DFT results

Formula & Symmetry & Theory & Wavelength (dip in reflectance) [nm] & Reflectance (dip in reflectance) [%] \\
\hline
In$_4$Ca$_2$SrBa & R$\bar{3}$m, rhombohedral & r2SCAN & 520 & 57 \\
SrGe$_3$ & I4/mmm, tetragonal & r2SCAN & 470 & 54 \\